LaLiZn₂Al (space group Imm2)
functional: LDA
theoretical bandgap energy: 0.00 eV

A15 V₃Au (space group Pm-3n), (001) biaxial strain, ε = -1.2%
functional: HSE
theoretical bandgap energy: 0.00 eV
measured: unstrained V3Au (A15, Pm-3n): band gap 0 eV (a metal, no gap)

Nb2Ru4Mo3 (space group P-3m1)
functional: HISS
theoretical bandgap energy: 0.00 eV

Sr3Bi2O4Te2 (space group R-3m)
functional: HSE06+D3(BJ)
theoretical bandgap energy: 1.32 eV

Cd4SrO5 (space group I4/m)
functional: DD-r2SCANH
theoretical bandgap energy: 2.21 eV

tetragonal SiS₂ (space group I-42d), -3% strain applied along the [001] axis
functional: HSEsol
theoretical bandgap energy: 4.18 eV

Pb₃ZnTe₄ (space group C2/m), constrained to the Pb₃CdTe₄ lattice
functional: optB86b-vdW
theoretical bandgap energy: 0.16 eV

KCN (space group Cc)
functional: GGA-PBEsol
theoretical bandgap energy: 5.31 eV

ordered In₀.₅Al₀.₅O (space group Pna2₁)
functional: M06-SX
theoretical bandgap energy: 2.23 eV

Hg₂Mg₃S₂Te₃ (space group Imm2)
functional: HISS
theoretical bandgap energy: 1.44 eV

Ag₃SbSe₃ (space group R3c)
functional: HSE
theoretical bandgap energy: 1.50 eV

KAlSe₂ (space group I-42d)
functional: LAK
theoretical bandgap energy: 3.61 eV

MgCdZnO₃ (space group Cm)
functional: HSEsol
theoretical bandgap energy: 2.29 eV

MnIn (space group P6/mmm), ε = +2% along [11-20], all other strain components zero
functional: HSE
theoretical bandgap energy: 0.00 eV

Cs₃Ag₂Cl₂Br₃ (space group I4/mmm), +1% strain applied along the [110] axis
functional: DD-r2SCANH+SOC
theoretical bandgap energy: 5.38 eV

InAl₂PAs₂ (space group Imm2), at 1 gigapascals
functional: HSE
theoretical bandgap energy: 2.19 eV

Ga₂AlP₃ (space group P3m1)
functional: r2SCAN0
theoretical bandgap energy: 3.12 eV

HfIrSi₂ (space group Pmn2₁)
functional: HSE
theoretical bandgap energy: 0.00 eV

RuW2C2N (space group Amm2)
functional: HISS
theoretical bandgap energy: 0.00 eV

H₄GeNCl₃ (space group R3), at 1 gigapascals
functional: GW (G0W0 from HSE06)
theoretical bandgap energy: 4.00 eV

Zr2WMo3N6 (space group P312)
functional: optB86b-vdW
theoretical bandgap energy: 0.00 eV

Ge₂MnSe₄ (space group R-3m)
functional: HSE
theoretical bandgap energy: 0.00 eV

MgInAlO₄ (space group R3m), +2% strain applied along the [0001] axis
functional: vdW-DF-C09
theoretical bandgap energy: 2.51 eV

HfNiBi (space group F-43m), (110) biaxial strain, ε = +3%
functional: SCAN
theoretical bandgap energy: 0.00 eV

WSTe (space group P-3m1), (0001) biaxial strain, ε = +1.6%
functional: rev-vdW-DF2
theoretical bandgap energy: 0.20 eV

Sc₆As₂PSe₃ (space group C2/m), +1.2% strain applied along the [100] axis
functional: LDA
theoretical bandgap energy: 0.00 eV

Ti₂MoPt (space group P4/mmm)
functional: AM05
theoretical bandgap energy: 0.00 eV

diamond (C), under +3.38% shear between [001] and [110]
functional: GW (G0W0 from HSE06)
theoretical bandgap energy: 5.80 eV
measured: unstrained C (diamond, Fd-3m): band gap 5.4 eV (300 K)

MgCN₂ (space group R-3m), (11-20) biaxial strain, ε = +1%
functional: HSE
theoretical bandgap energy: 5.02 eV

Rb2PdF2Br2 (space group Pmm2)
functional: LDA
theoretical bandgap energy: 1.05 eV

CaMg2Se3 (space group P-3m1), on the lattice of CaMg2S3
functional: AK13
theoretical bandgap energy: 3.31 eV

KB₃S₅ (space group P1), -1.2% strain applied along the [010] axis
functional: HSE
theoretical bandgap energy: 3.56 eV